Simulation summary

[r2SCAN+rVV10] LiTl4Np3Te8 (R-3m): density of states at the Fermi energy = 0.46 per eV per atom
[r2SCAN+rVV10] SrGa2As2 (R-3m): mean Bader charge on strontium atoms = 1.39 e, mean Bader charge on gallium atoms = 0.52 e, mean Bader charge on arsenic atoms = -1.22 e